Computed values

DFT (PBEsol) predicts that TaCo2Ga (space group P4/mmm) has a formation energy of -0.2 eV/atom.
DFT (r2SCAN) predicts that Lu3RhO (space group R-3c) has a density of 11.38 g/cm³, a mean distance to the nearest neighbour of 2.406 Å, a lattice constant a of 6.457 Å, a lattice constant c of 15.62 Å and a mean distance from the Rh site to its 3 nearest neighbours of 2.646 Å.
SevenNet-l3i5 (machine-learned potential) predicts that Ba2LuO3F (space group P4/nmm) has a bulk modulus of 77 GPa.
hybrid DFT (HSE06) predicts that SrTiV2O8 (space group P-3m1) (biaxially strained by +1.2% in the (11-20) plane) has a calculated smallest direct gap of 3.775 eV, an energy relative to the unstrained cell of 1.445 meV/atom and a mean in-plane stress, positive in tension of 1.528 GPa.